Simulation summary

crystal	symmetry	functional	remark	formation energy [eV per atom]
MnIrCoSn	F$\bar{4}$3m	PET-OMat-S (machine-learned potential)	-	-0.16
Zr2Cu2GeSiSb2	P-4m2	LDA	-	-0.47
MgHgCdTe$_3$	P3m1	PBEsol	-	-0.44
Co$_2$In$_3$	P$\bar{3}$m1	PBEsol	-	0.02
ZnAl2SnN4	P1	HSE06	-	-0.67
Y$_4$Co$_3$Pt	P4/mmm	MACE-MPA-0 (machine-learned potential)	-	-0.38
C$_2$H$_5$N$_3$O$_3$	Cc	LDA	doubtful: it includes the strain energy of another functional's geometry	-0.72
NbMo$_3$Se$_6$Te$_2$	P3m1	r2SCAN+D3(BJ)	-	-0.66